Computed values

crystal	space group	theory	computed band-gap energy [eV]
EuIrTlH₆	F4̄3m, no. 216	HSE06	2.1
Sr₄BiPI₂	P2/m, no. 10	r2SCAN+rVV10	1.1
BaCu₆Te₆Se	P2, no. 3	HSE06	0.2
Ba₂Au₄In₂Ga	I4/mmm, no. 139	r²SCAN	0.0